DFT results

Task: estimate the r2SCAN+rVV10 result for BePtSe3 (No. 63).
Answer: calculated E_gap 0.00 eV

Task: estimate the DFT-r2SCAN result for Mn2PtO6 (No. 136).
Answer: net magnetization 0.00 μB per atom

Task: estimate the DFT-r2SCAN result for SrCaS2 (No. 129).
Answer: heat of formation -2.44 eV atom⁻¹

Q: What does DFT-r2SCAN give for CaMgO2 (calcium magnesium oxide) (No. 31)?
A: The heat of formation is -3.03 eV atom⁻¹.

Q: What does r2SCAN+U give for Cu3Be2O5 (No. 131)?
A: The atomic volume is 9.1 Å³/atom.

Task: estimate the r2SCAN+rVV10 result for NbPd3Te3 (Pmmn).
Answer: atomic volume 23.3 Å³/atom

Task: estimate the DFT-r2SCAN result for Ca2SiO4 (dicalcium silicate) (No. 8).
Answer: heat of formation -3.20 eV atom⁻¹
Experimentally, Ca2SiO4 (phase not stated) has a formation enthalpy of -2315.2 kJ/mol (298 K).

Task: estimate the r2SCAN+U+rVV10 result for Bi2VO4 (No. 14).
Answer: heat of formation -1.71 eV atom⁻¹

Q: What does the learned potential PET-MAD, at its own relaxed structure and not DFT's give for CuSnP (No. 62)?
A: The MLIP-relaxed volume is 19.80 Å³/atom, the ML-potential energy of formation for structures optimised with the same potential is -0.018 eV atom⁻¹ and the MLIP energy above competing phases (MLIP-relaxed structures) is 73 meV atom⁻¹.

Q: What does PBEsol+DMFT at 600 K, paramagnetic give for cubic BaMoO3 (double counting: following, bands: pbesol, kelvin: 600)?
A: The paramagnetic DMFT band gap is 0.0 eV, the correlation-induced mass enhancement calculated with DMFT is 1.68, the γ per formula unit (DMFT) is 9.0 mJ/(mol K²), the maximum single-axis long-lived local moment of the paramagnetic phase from DMFT is 0.65 μB and the largest equal-time local moment along one axis in DMFT is 1.82 μB.

Task: estimate the DFT-r2SCAN result for NdCu2O4 (No. 15).
Answer: crystal density 6.86 g/cm³ and energy above the convex hull of competing phases -42 meV atom⁻¹

Q: What does r2SCAN+U give for ScMo3O6 (No. 206)?
A: The elastic shear modulus is 67 GPa and the Young's modulus is 179 GPa.

Q: What does r2SCAN+rVV10 give for BiIr2O7 (P2/c)?
A: The atomic volume is 11.4 Å³/atom.

Task: estimate the DFT-HSE06 result for Cu2CoTiS4 (No. 121).
Answer: calculated lowest direct bandgap 1.69 eV

Task: estimate the DFT-r2SCAN result for Mn3Ru4Ir9 (No. 166).
Answer: elastic shear modulus 186 GPa and Young's modulus 460 GPa

Task: estimate the DFT-r2SCAN result for CoAl3O6 (No. 155) (no spin).
Answer: bulk modulus B0 261 GPa